DFT results

C6H8FNO2 [P41] by r²SCAN+rVV10 => ΔHf -0.31 eV atom⁻¹
Y₂CdGe₂ [P4/mbm] by r²SCAN => nearest-neighbour Ge–Ge distance 2.50 angstrom, Cd–Ge nearest-neighbor distance 2.90 angstrom, Y–Ge nearest-neighbor distance 2.94 angstrom
Pd₈GeTe₂ [C2/m] by r²SCAN => ħω_p (intraband, unscreened) 3.55 eV, minimum Drude plasma frequency over polarization directions 2.75 eV, energy of the lowest plasmon mode 12.98 eV, Q_LSP (−ε′/ε″) at 633 nm 0.17, opaque-surface solar absorptance α_sol 43 %, fraction of daylight transmitted by a 10-nm-thick film 28 %
CsMnPO3F3 [C2221] by r²SCAN+U => ⟨V_Bader⟩(Cs) 36.7 Å^3, ⟨V_Bader⟩(Mn) 7.7 Å^3, ⟨V_Bader⟩(P) 2.8 Å^3, ⟨V_Bader⟩(O) 15.4 Å^3, ⟨V_Bader⟩(F) 15.7 Å^3